Calculated properties

| Crystal | System | Theory | Remark | Result |
|---|---|---|---|---|
| CH<sub>2</sub>CHCH_ad → CHCHCH_ad + H_ad on δ-Ni<sub>2</sub>Si (100) (Ni-terminated, axes b < a < c) | - | rev-vdW-DF2 | not checked against measurements | Δ<sub>r</sub>E for separately adsorbed species 0.05 eV |
| protonation of adsorbed acac by CH<sub>3</sub>CH<sub>2</sub>OH* to form Hacac* and CH<sub>3</sub>CH<sub>2</sub>O* on Mo(110) | Hacac: acetylacetone (enol), acac: acetylacetonate | RPBE//rev-vdW-DF2 | not checked against measurements | Δ<sub>r</sub>E for separately adsorbed species -0.14 eV |
| amorphous Si<sub>2</sub>N<sub>2</sub>O (1.7 NH<sub>2</sub>/nm², 3.4 OH/nm², 3.4 NH/nm²) | reaction O-H* + HfCl4 → O-HfCl3* + HCl at a full inhibitor layer of (dimethylamino)trimethylsilane (bound by SiMe3(NMe2) + H* → SiC3H9* + C2H7N; 2.5 per nm²), 1.18 nm² supercell | ωB97M-V//r²SCAN+rVV10 | not checked against measurements; its edge-sharing tetrahedra may be unusually reactive; one patch of a glass that a learned potential made; the slab has a lower form | overall reaction energy, separated reactants to separated products 0.84 eV |
| a-As<sub>2</sub>Se<sub>3</sub> | reaction As-As + H2O → As-OH + H-As of one molecule with one As-As bond, at one 2.48 Å bond picked as typical, with the attacked As bonded to 2 Se and 1 As, and the leaving As to 2 Se and 1 As at angles of 87° and 88° to the bond | r²SCAN+rVV10 | this method missed its lab check on reaction energies; a learned potential made the glass | overall reaction energy from the free gas molecule and guest-free glass to the product (negative if downhill) 0.89 eV |
| clean (110) surface of tungsten | reaction Mo(MeCp)(CO)2(NO) → Mo(MeCp)(CO)(NO)* + CO* (Mo(MeCp)(CO)2(NO) = dicarbonyl(methylcyclopentadienyl)(nitrosyl)molybdenum) at a full inhibitor layer of butanethiol (bound by BuSH → C4H9* + S* + ½ H2; 2.7 per nm²), 1.48 nm² supercell | rev-vdW-DF2//r²SCAN+rVV10 | not checked against measurements; other bonds change too; the inhibitors move aside, over an unknown barrier | reaction energy from the separated reactants to the adsorbed products -5.82 eV |
| the reaction TiI2* → TiI* + I* on Si-terminated C49-TiSi2(021) (axes a < c < b) | - | RPBE//rev-vdW-DF2 | this method puts whole depositions too far uphill | Δ<sub>r</sub>E for separately adsorbed species -0.21 eV |
| a-Ta<sub>2</sub>O<sub>5</sub> with a surface OH coverage of 4.7 per nm² | reaction [C5H7O2]* + Ru(tmm)(CO)3 → [C5H7O2]Ru(tmm)(CO)2* + CO (Ru(tmm)(CO)3 = tricarbonyl(trimethylenemethane)ruthenium) at a full inhibitor layer of acetylacetone (enol) (bound by Hacac + OH* → C5H7O2* + H2O; 3.1 per nm²), 1.27 nm² supercell | rev-vdW-DF2//r²SCAN+rVV10 | not checked against measurements; one patch of a glass that a learned potential made; the slab has a lower form | reaction energy from the separated reactants to the adsorbed products 1.16 eV; overall reaction energy, separated reactants to separated products 1.17 eV |
| SiH<sub>2</sub>OC(CH<sub>3</sub>)(CHC(CH<sub>3</sub>)(O))* → SiH<sub>2</sub>* + acac* on Ru(0001) | acac: acetylacetonate | rev-vdW-DF2 | not checked against measurements | Δ<sub>r</sub>E for separately adsorbed species -0.01 eV |